Computed values

With r2SCAN meta-GGA, we obtain for sigma-5 (210)[001] symmetric tilt grain boundary in fcc Ir with Sc impurity (substituting for Ir 2.8 Å from the boundary plane, one solute atom per 0.83 nm²) (remark: this method missed its lab check) a segregation energy from a substitutional site in bulk Ir (negative if bound) of -0.22 eV.